Computed values

gaseous ZnMe(NHMe)⁺, doublet, cation of: methyl(methylamido)zinc
functional: ωB97X-D3(BJ)
ZPE: 2.407 eV

gaseous HfCp2, name: bis(cyclopentadienyl)hafnium
functional: ωB97X-D3(BJ)
remark: a ground state's spin is unsure
ZPE: 4.577 eV

gaseous ZrCl2(OH)2⁻, doublet, anion of: dichlorodihydroxozirconium
functional: ωB97X-D3(BJ)
ZPE: 0.719 eV
lowest normal-mode frequency (harmonic): 56 cm^-1
maximum harmonic vibrational wavenumber: 3977 cm^-1

gaseous TeI3, name: tellurium triiodide
functional: ωB97X-D3(BJ)
ZPE: 0.045 eV